DFT results

C1 Hf1 N3 Zr3 [P4mm], neutral Zr on the Hf site, supercell size: 32 atoms, reference: pure elements by MACE-MPA-0 (machine-learned potential) -> formation enthalpy 0.14 eV
ordered Zr0.75Ti0.25As [P3m1], neutral As vacancy (site 1 of 4), supercell size: 32 atoms, reference: pure elements by PET-OMAD-S (machine-learned potential) -> formation enthalpy 3.48 eV
InGa3TeSe3 [P1], neutral Ga vacancy (site 1 of 6), 32-atom cell, from the pure elements by optPBE-vdW (remark: doubtful: it includes the strain energy of another functional's geometry) -> formation enthalpy 1.64 eV
As1 Ir1 Te1 [Pmn2_1], neutral Ir vacancy, supercell size: 24 atoms, reference: pure elements by rSCAN (remark: doubtful: it includes the strain energy of another functional's geometry) -> formation enthalpy 3.32 eV
tetragonal BiOBr [P4/nmm], neutral Br vacancy, 24-atom cell, from the pure elements by HSE06+D3(BJ) (remark: doubtful: it includes the strain energy of another functional's geometry) -> formation enthalpy 3.77 eV
C1 Ge6 Si5 Sn2 [P1], neutral C on the Ge site (site 5 of 6), supercell size: 28 atoms, reference: pure elements by r2SCAN+rVV10 (remark: doubtful: it includes the strain energy of another functional's geometry) -> formation enthalpy 2.00 eV
RbCaCl3 [R3c], neutral Ca vacancy, 40-atom cell, from the pure elements by HSE06 (remark: doubtful: it includes the strain energy of another functional's geometry) -> formation enthalpy 11.26 eV
ordered ZrTa0.5Nb0.5N2 [P3m1], neutral B in an interstitial position, supercell size: 32 atoms, reference: pure elements by PBEsol -> formation enthalpy 4.21 eV
Y2Pt3AgGe4 [P-4m2], neutral Pt-on-Y antisite, 30-atom cell, from the pure elements by rMS-RPBEl (remark: doubtful: it includes the strain energy of another functional's geometry) -> formation enthalpy 4.10 eV
B1 Bi1 Ca1 S4 [P-1], neutral interstitial Ca, supercell size: 28 atoms, reference: pure elements by optB88-vdW (remark: doubtful: it includes the strain energy of another functional's geometry) -> formation enthalpy -1.78 eV
germanium diselenide [I-42d], neutral Se vacancy, 30-atom host supercell, Ge-rich regime by SCAN (remark: doubtful: it includes the strain energy of another functional's geometry) -> formation enthalpy 1.02 eV
ordered In0.125Ga0.875P0.875As0.125 [Cm], neutral Ga on the P site (site 1 of 4), supercell size: 32 atoms, reference: pure elements by PBEsol -> formation enthalpy 2.48 eV
C5 Hf1 Nb1 Ti3 [I4mm], neutral C vacancy (next to 6 Ti), supercell size: 50 atoms, reference: pure elements by PET-MAD-S 1.6 (machine-learned potential) -> formation enthalpy 0.77 eV
Hf3 Ir12 Sc1 [P4/mmm], neutral Hf vacancy (site 2 of 2), supercell size: 32 atoms, reference: pure elements by r2SCAN -> formation enthalpy 5.96 eV
Ag1 Mn1 Zn1 [P4/nmm], neutral C in an interstitial position, supercell size: 24 atoms, reference: pure elements by PBEsol (remark: doubtful: the cells may be in different spin or electronic states, so their differences needn't come from the stated change) -> formation enthalpy 0.62 eV
ordered HfSe1.5Te0.5 [P3m1], neutral Se vacancy (site 4 of 6), supercell size: 36 atoms, reference: pure elements by rVV10 -> formation enthalpy 3.68 eV